Computed values

| Compound | Case | Method | Remark | Mo 3d5/2 binding energy (referenced to the Fermi level, calibrated to one measured line) [eV] | Mo 3d5/2 core-level shift with respect to the substrate line [eV] |
|---|---|---|---|---|---|
| bare Mo(110) | surface Mo atom (bonded to 10 Mo, and to 2 C of the adsorbate; 0.1 Å above the adsorbate-free surface's top heavy atom; one of 2 alike) beside intact adsorbed RuCp2, coverage 0.89 per nm² | RPBE ΔSCF on r2SCAN+rVV10 geometries | its lab check passed, but had no case like this; partly dissociated, with a bond stretched by over 18% | 227.76 | -0.13 |